Calculated properties

[r2SCAN+rVV10] NbCl2I2 (Immm), neutral I-on-Cl antisite, 40-atom supercell: computed largest gap near E_F = 1.129 eV, computed E_LUMO − E_HOMO = 1.129 eV
[HSE06] ordered Cs0.5K0.5InI2 (P2/m), neutral vacancy on the In sublattice (site 1 of 2), 32-atom supercell: computed largest gap near E_F = 2.789 eV, computed E_LUMO − E_HOMO = 0.000 eV, total spin magnetic moment of the cell = 1 μB, largest atomic spin magnetic moment = 0.078 μB
[HISS] Sr3Bi2Se6 (R-3m), As incorporated on the Bi sublattice, 1/6 substitution: computed largest gap near E_F = 1.392 eV, computed E_LUMO − E_HOMO = 1.392 eV
[HSE06] Hf2SSe3, neutral Se vacancy (site 2 of 3) in a sheet, 36-atom cell (remark: doubtful: the k-mesh, or the interpolation on it, may be too coarse): computed largest gap near E_F = 1.508 eV
[TASK] copper(I) tetracyanoborate (P-43m), Co incorporated on the Cu sublattice, 1/4 substitution: computed largest gap near E_F = 1.500 eV, computed E_LUMO − E_HOMO = 0.000 eV
[TPSS] β-beryllium oxide, Fe incorporated on the Be sublattice, 1/16 substitution: computed largest gap near E_F = 1.142 eV, computed E_LUMO − E_HOMO = 0.937 eV [observed: undoped BeO (bromellite, P63mc): band gap 10.2 eV]
[WC] SrSiO3 (Pm-3m), Ag substituting for Sr, 1 in 8: computed largest gap near E_F = 2.950 eV, computed E_LUMO − E_HOMO = 0.000 eV
[EV93] CdZn7O8 (P3m1), neutral Zn vacancy (site 3 of 7), 48-atom cell (remark: doubtful: the moment doesn't fit the electron count, so bands are partly filled on this k-mesh): computed largest gap near E_F = 0.539 eV, computed E_LUMO − E_HOMO = 0.000 eV
[PBEsol] GaSi3C3N (Pm), neutral vacancy on the C sublattice (site 3 of 3), 32-atom supercell: computed largest gap near E_F = 1.306 eV, computed E_LUMO − E_HOMO = 0.824 eV
[HSE06] ferroelectric LiNbO3 (R3c), K substituting for Li, 1 in 8: computed largest gap near E_F = 4.707 eV, computed E_LUMO − E_HOMO = 4.707 eV [observed: undoped LiNbO3 (trigonal, R3c): band gap 4.2 eV (single crystal)]
[HSE06] Ga3Al2BAs6 (P1), Pb incorporated on the Al sublattice (site 1 of 2), 1/4 substitution: computed largest gap near E_F = 0.441 eV, computed E_LUMO − E_HOMO = 0.000 eV
[HSE06] MgSc6HfN8 (C2/m), neutral vacancy on the Sc sublattice (site 1 of 3), 48-atom supercell: computed largest gap near E_F = 1.541 eV, computed E_LUMO − E_HOMO = 0.000 eV